Simulation summary

Task: estimate the harmonic transition-state theory on rev-vdW-DF2 result for *SiH4 → *SiH3 + *H on Mo(110) predosed with chlorine to 8.9 atoms nm⁻² (cell cross-section 1.12 nm^2) (remark: this method missed its lab check on clean surfaces' barriers; the layer rearranges into a higher form than its reference, and a lower one may exist; the barrier may be far too high, as the top wasn't joined to the reactant; getting through the layer probably has a higher barrier; no saddle, as the path falls straight to the products).
Answer: base-10 logarithm of the per-site reverse rate constant in s⁻¹ at 300 °C and unit coverages 11.2 and log₁₀ of the reaction probability per gas-surface collision at 300 °C, without blocking by the layer -5.0

Q: What does harmonic transition-state theory on RPBE//rev-vdW-DF2 give for the reaction MoO2Br2* + SiI3* → MoO2Br* + SiBrI3* on the Si-terminated tetragonal MoSi2(112) surface (remark: the surface itself rearranges; further bonds break past the saddle)?
A: The base-10 logarithm of the per-site reverse rate constant in s⁻¹ at 300 °C and unit coverages is 8.5.

Q: What does harmonic transition-state theory on r2SCAN+rVV10//rev-vdW-DF2 give for RuH(PF2)2(PF3)2* → Ru(PF2)2(PF3)2* + H* on Ru(0001) (remark: the same calculation in rev-vdW-DF2 missed its lab check on barriers)?
A: The base-10 logarithm of the per-site reverse rate constant in s⁻¹ at 300 °C and unit coverages is 10.9.